Simulation summary

Crystal, Space group, System, Method, Electron work function [eV]
WHg2TlF6, "Immm, orthorhombic", "(001) surface plane, 9.7 Å film", DFT-r2SCAN, 4.0
Y3RhNi, "P2_1/m, monoclinic", "(010) surface plane, 5.9 Å film", DFT-PBEsol, 2.8
SrRuGa, "P4/nmm, tetragonal", "(101) surface plane, 11.3 Å film", DFT-PBEsol, 3.8
Pt5In, "C2/m, monoclinic", "(100) surface plane, 9.2 Å film", DFT-PBEsol, 5.4
Pd2CuAl, I4/mmm, "(100) surface, 8.0 Å film", DFT-HSE06, 4.5
V3Al, "Fm-3m, cubic", "(110) surface plane, 8.5 Å film", MS-PBEl, 4.6
In4GeS3, "Pmmn, orthorhombic", "(100) surface plane, 13.9 Å film", r2SCAN+SOC, 3.9
Ta2Al, "I4_1/amd, tetragonal", "(001) surface plane, 19.4 Å film", rev-vdW-DF2, 4.7